Crystal  Symmetry  System  Functional  Remark  Result
cobalt monoaluminide (CoAl)  Pm-3m  in compression along [111], other stresses relaxed  DFT-r2SCAN  past the first instability in r2SCAN  ρv² of the softest acoustic phonon as q → 0 (compressive strain ε = 18%) -0.9 GPa; ρv² of the softest acoustic phonon as q → 0 (compressive strain ε = 20%) -36.7 GPa; ρv² of the softest acoustic phonon as q → 0 (compressive strain ε = 30%) -349.7 GPa
pristine TiN(100)  -  surface N atom (bonded to 5 Ti, and to C of the adsorbate; 0.3 Å below the adsorbate-free surface's top heavy atom) beside reacted CF (split into C (on N and Ti) and F (on Ti)), coverage 0.86 per nm²  r2SCAN on r2SCAN+rVV10 geometries  other products may be lower  ground-state Bader charge of N -1.81 e; Bader charge on N in the core-hole state, including the charge of the hole -1.53 e
amorphous Ga-Zn-O with Ga:Zn = 1:5  -  O atom (bonded to 1 Ga and 3 Zn; 3.93 Å from the defect) at interstitial H (charge -1; as H on metal; nearest metals Zn at 1.6 Å, Zn at 1.8 Å, Zn at 3.0 Å, Zn at 3.0 Å and Zn at 3.2 Å)  DFT-r2SCAN  such values missed their lab check; a learned potential made the glass; usually not the lowest form at this charge; the sign means little, as η is near 1  ¹⁷O quadrupolar coupling constant C_Q -2.53 MHz; quadrupolar asymmetry parameter ηQ 0.95
hydroxylated (-111) surface of monoclinic ZrO2 with 4.5 bridging OH groups per nm²  -  band of the Zr-O stretch of O bonded to Hf and Zr (mixed with the antisymmetric Zr-O stretch of O bonded to Hf and three Zr; one mode per cell) at the reacting site before the step O-H* + O-HfCl3* → (O)2HfCl2* + HCl (earlier: HfCl4 binds at O-H and loses Cl as HCl), 1.3 nm² cell  rev-vdW-DF2  -  avg. bond length (stretching bonds) 2.018 Å
O vacancy near the interface of Hf0.5Zr0.5O2/SiO2 on Si(001)  -  3.6 Å into the amorphous Hf0.5Zr0.5O2 from interface 2, the first interface of SiO2 with Hf0.5Zr0.5O2, at a site bonded to 1 Hf + 3 Zr  DFT-HSE06  one site in one model; one charge is only metastable; the glass itself may hold the carrier; the defect moves or rebonds away from this site; a nearby site is lower; a lower state of another sort isn't counted; not converged with the cell's size; a lower structure may be missing; this method missed its lab check  Et − Ev (+2/+1), Si 1.60 eV; trap level depth Ec − Et for the +2/+1 transition, relative to Ec of silicon -0.48 eV; Fermi level above the amorphous SiO2 VBM at which charge states +2 and +1 have equal formation energy 5.08 eV; depth of the (+2/+1) defect level below the conduction band edge of amorphous SiO2 2.40 eV; Fermi level above the amorphous Hf0.5Zr0.5O2 VBM at which charge states +2 and +1 have equal formation energy 4.76 eV; depth of the (+2/+1) defect level below the conduction band edge of amorphous Hf0.5Zr0.5O2 0.55 eV
amorphous oxide with a metal composition of In:Ga:Zn = 1:1:2  -  In atom (bonded to 4 O; 3.74 Å from the defect) at an O vacancy holding one H (charge +1; as H on metal; the missing O was bonded to 2 Ga and 1 Zn; nearest metals Ga at 1.8 Å, Zn at 2.2 Å, Ga at 2.9 Å, Zn at 3.1 Å and Zn at 3.2 Å)  DFT-r2SCAN  not checked against measurements; a learned potential made the glass; includes a lasting rearrangement of the glass; without the cell's charged background, about 0.2 eV higher per unit of positive charge; with the core hole its sign may differ  initial-state In 1s core-level binding energy shift relative to the In average in the defect-free film 0.58 eV; initial-state ΔBE(In 1s) vs. the same atom without the defect 0.14 eV
monoclinic hafnium(IV) oxide  -  complex formed by a Sn-on-Hf substitution and a Sn-on-Hf substitution, charge +1, spin 1/2, about C1 symmetry, nucleus: Sn with 6 O at 2.03 to 2.20 Å, part of the defect, 3.88 Å from the atom with the most spin  r2SCAN on HSE06 geometries  the isotropic part lacks core polarization  ¹¹⁹Sn isotropic hyperfine parameter 33.4 MHz; anisotropic ¹¹⁹Sn hyperfine coupling constant b (A∥ = a + 2b) 0.68 MHz
C  Fd-3m  Be on C's site next to O on C's site, in its lowest form at each charge  DFT-r2SCAN  -  relaxation volume in charge state -2 with the Fermi level at the valence band maximum 6.3 Å³; ΔV_rel (q = -2, EF = EC) 4.7 Å³; (dE_f/dε_∥)_min over orientations, (001) biaxial strain, tension positive, q = -2, EF = E_VBM -357 meV/%; (dE_f/dε_∥)_max over orientations, (001) biaxial strain, tension positive, q = -2, EF = E_VBM -237 meV/%; strain derivative of the defect formation energy for uniaxial stress along [110] (tensile strain positive), charge state -2, EF at the VBM, minimum over defect orientations -295 meV/%; formation energy change per unit tensile strain under [110] uniaxial stress, highest value over orientations, q = -2, EF at the valence band maximum -54 meV/%
gaseous Co(HCOO)Cl  -  -  ωB97X-D3(BJ)  -  electric dipole moment 3.04 D
free-standing monolayer 1H-WS2 with a vacancy of one W and three of its S neighbours (cut from the upper face)  -  in a periodic sheet of 77 atoms  HSE06-D3(BJ) on r2SCAN+rVV10 geometries  the defect has reconstructed, with an atom moved to another site  computed gap between the filled and empty levels at Γ 1.38 eV
TaN/o-Hf0.5Zr0.5O2/TaN stack in short circuit ((001)-oriented Pca2_1 film, Ta-terminated (111) electrodes)  -  8 cation planes thick, ordered alloy, rock-salt TaN strained to fit the film, abrupt single-domain model, polarization counted from cubic fluorite, with 1/2 O added and 1/2 H added for each outermost cation at its top interface, polarized toward the top interface  RPBE on r2SCAN+rVV10 geometries  not checked against measurements; an electrode reconstructed  electric field across the film thickness (negative when opposing the polarisation) 1.8 MV/cm
bare Mo(110) slab  -  Ge atom (bonded to 4 Mo of the surface) of reacted GeCl4 (split into Ge (on Mo) and 4 × Cl (on Mo)), coverage 0.89 per nm²  r2SCAN ΔSCF on r2SCAN+rVV10 geometries  not checked against measurements; a 3p hole stands in for the 3d one; other products may be lower  EB(Ge 3d5/2) + Φ(adsorbate-free surface) − EB(Ge 3d5/2 of Ge bonded to 4 Cl in gas-phase GeCl4) -6.98 eV; germanium 3d5/2 chemical shift (initial-state part, relative to germanium bonded to 4 Cl in GeCl4 vapour, after adding the work function of the surface without adsorbates) -3.52 eV; final-state (FS) term of the Ge 3d5/2 CLS (ref. Ge bound to 4 Cl in GeCl4 gas, adsorbate-free surface WF added) -3.46 eV
W(110), with half a layer of O in threefold hollows (2×1)  -  O atom (in CO; bonded to C) of reacted Mo(CO)6 (split into C5MoO5 (on O) and CO (on W)), coverage 0.88 per nm²  r2SCAN ΔSCF on r2SCAN+rVV10 geometries  not checked against measurements; other products may be lower  core-level shift (CLS) of O 1s, after addition of the surface's pre-adsorption work function, with respect to O bound to C in the free hexacarbonylmolybdenum(0) molecule -3.53 eV; initial-state part of the O 1s shift (relative to O bonded to C in gaseous hexacarbonylmolybdenum, after adding the adsorbate-free surface's work function) -0.55 eV; final-state (screening) part of the O 1s shift (relative to O bonded to C in gaseous hexacarbonylmolybdenum, after adding the adsorbate-free surface's work function) -2.98 eV
zinc blende gallium(III) antimonide  F-43m  Cu-on-Ga substitution, charge -2, no free-carrier scattering, 1e20 defects/cm³  PBEsol (partly with r2SCAN force constants) + T-matrix and Boltzmann transport  the same calculation in r2SCAN missed its lab check on dopants that give free carriers; the defect's scattering is probably a little low; the host's gap nearly or wholly closes in this functional  average rate of phonon scattering by defects at 0.5 THz from bond-stiffness changes alone 0.039 ns⁻¹; average rate of phonon scattering by defects at 1 THz from bond-stiffness changes alone 1.2 ns⁻¹; average rate of phonon scattering by defects at 1.5 THz from bond-stiffness changes alone 10 ns⁻¹; average rate of phonon scattering by defects at 2 THz from bond-stiffness changes alone 10 ns⁻¹; average rate of phonon scattering by defects at 3 THz from bond-stiffness changes alone 1.5 ns⁻¹
hydrogen interstitial (H_i) in the vicinity of the monolayer WSe2/a-HfO2 interface  -  5.6 Å into the amorphous HfO2 from interface 2, bonded to 1 O at charge +1, bonded to 3 Hf at charge -1  TASK  one site in one model; one charge is only metastable; the same calculation in HSE06 missed its lab check  trap level Et(+1/0) measured from EV of the WSe2 monolayer 3.51 eV; trap level Et(0/-1) measured from EV of the WSe2 monolayer -0.53 eV
the gas-phase ligand exchange ZrHF3 + AlH3 → ZrH2F2 + AlH2F  -  -  collision-limit rate theory on CCSD(T)//ωB97X-D3(BJ)  not checked against measurements; no saddle was found, and the real rate may be far lower; the pair may be trapped as a complex  log10 k∞ at 100 °C (upper limit, k∞ in cm³ molecule⁻¹ s⁻¹) -14.7; log10 k∞ at 200 °C (upper limit, k∞ in cm³ molecule⁻¹ s⁻¹) -13.4; log10 k∞ at 300 °C (upper limit, k∞ in cm³ molecule⁻¹ s⁻¹) -12.5; log10 k∞ at 400 °C (upper limit, k∞ in cm³ molecule⁻¹ s⁻¹) -11.9
rock-salt SrO with 4 Mg for Sr in 16 formula units  -  one quasi-random cell, stress-free, space group P1, pseudocubic axes a ≤ b ≤ c  r2SCAN+rVV10  not checked against measurements  cell length a 4.938 Å; unit cell parameter b 4.966 Å; length of lattice vector c 5.044 Å; Vf.u. 30.92 Å³; maximum deviation of the cell angles from 90° 0.5 deg
aqueous-phase H2O2/NH3 oxidation of the Si–Si bond in a SiHF2-SiH3 cluster representing silicon  -  3 further explicit waters, etchant at 1 mol/L, its parts already together, multistep oxidation  PBE0-D3(BJ)/SMD//B3LYP-D4  this method missed its lab check; the change with temperature is unreliable  log10 of the pseudo-first-order Eyring rate constant per bond in s⁻¹ at 80 °C and 1 mol/L preassociated etchant 6.7
isolated Pd adatom at the B-type step (triangular microfacet) on Cu(111)  -  -  r2SCAN+rVV10  -  step attachment energy at the ascending step edge, relative to the terrace (negative if bound to the step) -0.875 eV
ordered In0.5Ga0.5As  -  lattice As atom given an initial recoil energy, CuAu-ordered zinc blende structure, bonded to 2 Ga and 2 In, 144-atom cell at 0 K, kicked along [1 -0.03 0.14], 47° from pointing at a bonded neighbour, on a line that passes 1.8 Å from the Ga atom 4.5 Å ahead, one trajectory after a recoil of 11.9 eV  r2SCAN molecular dynamics  -  potential energy relative to the perfect crystal at 61.21 fs 7.07 eV; potential energy relative to the perfect crystal at 93.88 fs 8.86 eV; potential energy relative to the perfect crystal at 138.45 fs 9.02 eV; potential energy relative to the perfect crystal at 205.95 fs 9.31 eV; potential energy relative to the perfect crystal at 303.45 fs 8.47 eV; potential energy relative to the perfect crystal at 453.45 fs 8.10 eV
carborundum (SiC)  F-43m  carbon interstitial at the Si-core 90-degree Shockley partial, Burgers vector 1/6⟨112⟩, line along ⟨110⟩, glide plane (111), core structure: glide set, with the double-period reconstruction, one defect per 12.3 Å of line  DFT-r2SCAN  this method missed its lab check in Si  binding energy to the dislocation in charge state +1 (positive = attractive) 3.89 eV; binding energy to the dislocation in charge state +2 (positive = attractive) 3.67 eV; binding energy to the dislocation in charge state 0 (positive = attractive) 4.10 eV
Al2Sc  Fd-3m  free-standing 1.96 nm thick (111) film, 17 atomic layers, both faces Al-terminated and cut 1.64 Å above the next Sc layer  RPBE on rescaled r2SCAN geometries  -  DOS at EF 0.555 states/(eV atom)
dissociation of adsorbed CH3CH into adsorbed CH3 and CH on the (110) surface of tetragonal MoSi2, Mo/Si-terminated  -  -  rev-vdW-DF2  -  C–C separation in the transition state of the bond undergoing scission 2.04 Å; imaginary frequency of the transition state (magnitude, rigid slab) 567 cm^-1; q_Bader(ads) at the TS -1.53 e; ΔE_ZPE‡ for the forward reaction -0.05 eV
low-density non-crystalline InGaZnO4 (mass density 5.24 g/cm³)  -  O atom (of a hydroxyl; neighbours Ga at 1.88 Å (which has 4 O), In at 2.18 Å (6 O); H at 0.969 Å; 0.97 Å from the defect) at interstitial H (charge +1; as a hydroxyl; nearest metals Ga at 2.4 Å, In at 2.6 Å, Zn at 2.7 Å, Ga at 2.9 Å and Zn at 3.4 Å), 1 eV broadening, energy scale calibrated to ZnO's measured peak  r2SCAN with a full core hole  such values missed their lab check; a learned potential made the glass  O K-edge absorption threshold (taken at a cross-section of 0.25 Mb) 533.76 eV; center of gravity of the O K-edge absorption from 528 to 548 eV 539.44 eV; O K-edge NEXAFS peak position (1st of 3) 535.9 eV; O K-edge absorption peak energy (2nd of 3 peaks) 540.2 eV; O K-edge absorption peak energy (3rd of 3 peaks) 546.4 eV